Computed values

Na₃AcBi₂Te₆ (#12); r2SCAN+rVV10; electrons per atom (filled shells, Te 5s) 1.8; band centre from the valence band top (filled shells, Te 5s) -9.81 eV; electrons per atom (filled shells, Te 5p) 4.7; band centre from the valence band top (filled shells, Te 5p) -1.33 eV